Calculations on orthorhombic La2Rh2Ga (space group Immm) with r2SCAN yield a 11 component of the elastic stiffness tensor in Voigt notation of 140 GPa, a 12 component of the elastic stiffness tensor in Voigt notation of 66.5 GPa, a 13 component of the elastic stiffness tensor in Voigt notation of 87.3 GPa, a 22 component of the elastic stiffness tensor in Voigt notation of 144 GPa, a 23 component of the elastic stiffness tensor in Voigt notation of 57.0 GPa and a 33 component of the elastic stiffness tensor in Voigt notation of 136 GPa.

Calculations on monoclinic Ca2Ag3Sn2 (space group C2/m) with r2SCAN yield a 44 component of the elastic stiffness tensor in Voigt notation of 33.9 GPa, a 55 component of the elastic stiffness tensor in Voigt notation of 22.0 GPa, a 66 component of the elastic stiffness tensor in Voigt notation of 24.7 GPa, a 15 component of the elastic stiffness tensor in Voigt notation of 3.2 GPa, a 25 component of the elastic stiffness tensor in Voigt notation of -6.8 GPa and a 35 component of the elastic stiffness tensor in Voigt notation of 6.7 GPa.

With r2SCAN+rVV10, we obtain for monoclinic Cu2Sb2S5 (space group C2/m) a 46 component of the elastic stiffness tensor in Voigt notation of -2.9 GPa.

Calculations on Y4Ni13C4 (space group Cmmm) with r2SCAN yield a 11 component of the elastic stiffness tensor in Voigt notation of 283 GPa, a 12 component of the elastic stiffness tensor in Voigt notation of 141 GPa, a 13 component of the elastic stiffness tensor in Voigt notation of 101 GPa, a 22 component of the elastic stiffness tensor in Voigt notation of 265 GPa, a 23 component of the elastic stiffness tensor in Voigt notation of 110 GPa and a 33 component of the elastic stiffness tensor in Voigt notation of 283 GPa.

Calculations on monoclinic Ba2Au2Zn3 (space group C2/m) with r2SCAN yield a 46 component of the elastic stiffness tensor in Voigt notation of 3.9 GPa.

Calculations on wolframite-type ScTaO4 (space group P2/c) with r2SCAN yield a 11 component of the elastic stiffness tensor in Voigt notation of 293 GPa, a 12 component of the elastic stiffness tensor in Voigt notation of 157 GPa, a 13 component of the elastic stiffness tensor in Voigt notation of 158 GPa, a 22 component of the elastic stiffness tensor in Voigt notation of 265 GPa, a 23 component of the elastic stiffness tensor in Voigt notation of 105 GPa and a 33 component of the elastic stiffness tensor in Voigt notation of 326 GPa.

With r2SCAN, we obtain for monoclinic Ca2TiO(PO4)2 (space group Cc) a 46 component of the elastic stiffness tensor in Voigt notation of 7.1 GPa.

Calculations on K2MoOCl5 (space group Pnma) with r2SCAN+U+rVV10 yield a 44 component of the elastic stiffness tensor in Voigt notation of 13.5 GPa, a 55 component of the elastic stiffness tensor in Voigt notation of 7.5 GPa and a 66 component of the elastic stiffness tensor in Voigt notation of 12.7 GPa.